| compound | space group | case | method | remark | result | observed |
|---|---|---|---|---|---|---|
| monoclinic Al3GaIn2P6 | Cm | neutral vacant Al site (Va_Al) (site 1 of 2), 36-atom supercell | PBE | - | avg. 1NN radial relaxation around the defect (+ outward, − inward) -0.022 Å; largest atomic shift in the host crystal 0.304 Å | - |
| orthorhombic Mo2WNbS8 | Pmm2 | neutral vacant S site (Va_S) (site 1 of 4), 24-atom supercell | rev-vdW-DF2 | - | DOS near E_F (about ±0.4 eV) 0.328 states/eV per atom | - |
| rhombohedral BiSbSeTe2 | R3m | freestanding sheet, thickness of 3 layers | PBE0@PBE | doubtful | E_vac − E_VBM 5.13 eV | - |
| rhombohedral gallium phosphide (GaP) | R-3m | (0001) facet, 6.4 Å slab | PBE | - | E_vac − E_VBM 4.86 eV | GaP (F-43m): ionisation energy 6 eV (approximate) |
| hexagonal AuPtBa2As2 | P-6m2 | (11-20) facet, 6.7 Å slab | PBE | - | DOS near E_F (about ±0.2 eV) 0.769 states/eV per atom | - |
| monoclinic RbCs4F5 | C2/m | (010) facet, 6.4 Å slab | PBE | - | E_vac − E_VBM 4.93 eV | - |
| rhombohedral MoNaO2 | R-3m | (11-20) facet, 7.1 Å slab | PBEsol | - | specific surface energy 1.31 J/m2 | - |
| trigonal TiZrHfN3 | P3m1 | - | revTPSS | - | DOS near E_F (about ±0.4 eV) 0.342 states/eV per atom | - |